Computed values

At the DFT-PBE level, RhCo3 (Cmmm) (+0.8% biaxial strain in the (010) plane) shows a magnetic moment of 1.44 μB/atom. At the DFT-PBE level, Fe2PtNi9 (P4/mmm) (+3% biaxial strain in the (001) plane) shows a magnetic moment of 0.94 μB/atom. According to DFT-PBEsol, BiCrO4 (Cmcm) has a magnetic moment of 0.17 μB/atom. At the PBE+U level, Fe3Cr3Na4O12 (F222) shows a magnetic moment of 1.00 μB/atom. At the DFT-r2SCAN level, VTiO4 (Cmmm) (under biaxial strain of +1.5% in the (100) plane) shows a magnetic moment of 0.17 μB/atom. At the optB88-vdW level, ZnNi2Fe (Pmmm) shows a magnetic moment of 0.89 μB/atom. At the DFT (LDA) level, CuCo3 (P-6m2) shows a magnetic moment of 1.11 μB/atom. According to HSEsol, Gd2O3 (P-4m2) has a magnetic moment of 2.80 μB/atom. According to WC, Ru4HgPb (P-6m2) (remark: doubtful) has a magnetic moment of 0.34 μB/atom. At the DFT-PBEsol level, Fe3Li3TeO8 (R-3m) (+1.6% strain applied along the [0001] axis) shows a magnetic moment of 0.87 μB/atom. According to DFT-PBE, Co6Lu3Ge2 (Im-3m) has a magnetic moment of 0.34 μB/atom. At the DFT (LDA) level, Co4AlTi (F-43m) shows a magnetic moment of 0.00 μB/atom. According to DFT (LDA), BaFe2SnO6 (R3) has a magnetic moment of 0.00 μB/atom. At the DFT (LDA) level, SnCu3Hf4O12 (Im-3) shows a magnetic moment of 0.15 μB/atom. According to DFT-PBE, Fe3SSe2 (P3m1) (using the Cu3SSe2 cell parameters) has a magnetic moment of 1.20 μB/atom. According to optB88-vdW, L12 Pd3Fe (Pm-3m) has a magnetic moment of 1.04 μB/atom. Experiment gives Pd3Fe (Pm-3m) a saturation moment per atom of 1.09 μB (Cu3Au type, 0 K, ordered state).